InGeTe3 [P-31m]
functional: strained cells' levels (r2SCAN, without spin-orbit coupling)
hole deformation potential Ξh: 2.1 eV

Ca5Sb2Te2 [Cmce]
functional: strained cells' levels (r2SCAN, without spin-orbit coupling)
hole deformation potential Ξh: 2.6 eV

ordered HgAs1.5P0.5 [P21]
functional: strained cells' levels (r2SCAN, without spin-orbit coupling)
hole deformation potential Ξh: 1.8 eV

BiSb3Te6 [R-3m], temperature: 600, bands: hse06, carriers: holes, doping: 19
functional: strained cells' levels (r2SCAN, without spin-orbit coupling)
hole deformation potential Ξh: 5.5 eV

ordered Ga0.25Al0.75Sb [P-43m]
functional: strained cells' levels (r2SCAN, without spin-orbit coupling)
hole deformation potential Ξh: 2.2 eV

ordered Sn0.5Ge0.5Te [Cm], temperature: 900, bands: hse06, carriers: holes, doping: 19
functional: strained cells' levels (r2SCAN, without spin-orbit coupling)
hole deformation potential Ξh: 3.0 eV

NaAgIn2Se4 [P2/c]
functional: strained cells' levels (r2SCAN, without spin-orbit coupling)
hole deformation potential Ξh: 2.0 eV

Cu3HgZn2GaSiTe8 [P2]
functional: strained cells' levels (r2SCAN, without spin-orbit coupling)
hole deformation potential Ξh: 2.2 eV

Ba2AuBi [Fm-3m], temperature: 300, bands: hse06, carriers: holes, doping: 19
functional: strained cells' levels (r2SCAN, without spin-orbit coupling)
hole deformation potential Ξh: 0.3 eV

CsRh5S8 [C2/m], temperature: 600, bands: hse06, carriers: holes, doping: 19
functional: strained cells' levels (r2SCAN, without spin-orbit coupling)
hole deformation potential Ξh: 1.0 eV

NiAs-type MgTe [P63/mmc]
functional: strained cells' levels (r2SCAN, without spin-orbit coupling)
hole deformation potential Ξh: 3.5 eV

marcasite-type RuP2 [Pnnm]
functional: strained cells' levels (r2SCAN, without spin-orbit coupling)
hole deformation potential Ξh: 2.0 eV

AuGaSe2 [Ibam], temperature: 600, bands: hse06, carriers: holes, doping: 19
functional: strained cells' levels (r2SCAN, without spin-orbit coupling)
hole deformation potential Ξh: 4.2 eV

Ba4As2Se [I-42d], temperature: 600, bands: hse06, carriers: holes, doping: 19
functional: strained cells' levels (r2SCAN, without spin-orbit coupling)
hole deformation potential Ξh: 1.4 eV

Cu2Ga2Te3Se [C2]
functional: strained cells' levels (r2SCAN, without spin-orbit coupling)
hole deformation potential Ξh: 2.3 eV

Cs2LiBi [P63/mmc], temperature: 600, bands: hse06, carriers: holes, doping: 19
functional: strained cells' levels (r2SCAN, without spin-orbit coupling)
hole deformation potential Ξh: 1.5 eV

K3Sb7O9S3 [P63]
functional: strained cells' levels (r2SCAN, without spin-orbit coupling)
hole deformation potential Ξh: 1.4 eV

CsYHf2Te6 [Cmc21], temperature: 900, bands: hse06, carriers: holes, doping: 19
functional: strained cells' levels (r2SCAN, without spin-orbit coupling)
hole deformation potential Ξh: 2.5 eV

SrCaAuSb [P4/nmm], temperature: 300, bands: hse06, carriers: holes, doping: 19
functional: strained cells' levels (r2SCAN, without spin-orbit coupling)
hole deformation potential Ξh: 1.7 eV

ordered Mg0.5Zn0.5Sb2 [F222], temperature: 600, bands: hse06, carriers: holes, doping: 19
functional: strained cells' levels (r2SCAN, without spin-orbit coupling)
hole deformation potential Ξh: 1.8 eV

CdTe2 [Pnnm], temperature: 600, bands: hse06, carriers: holes, doping: 19
functional: strained cells' levels (r2SCAN, without spin-orbit coupling)
hole deformation potential Ξh: 2.5 eV

LiZr2RhIrCuSn2 [R3m], temperature: 600, bands: hse06, carriers: holes, doping: 19
functional: strained cells' levels (r2SCAN, without spin-orbit coupling)
hole deformation potential Ξh: 1.5 eV

Ag2ZnGeS4 [P-42m], temperature: 900, bands: hse06, carriers: holes, doping: 19
functional: strained cells' levels (r2SCAN, without spin-orbit coupling)
hole deformation potential Ξh: 2.5 eV

SiAsTe3 [R-3], temperature: 600, bands: hse06, carriers: holes, doping: 19
functional: strained cells' levels (r2SCAN, without spin-orbit coupling)
hole deformation potential Ξh: 2.1 eV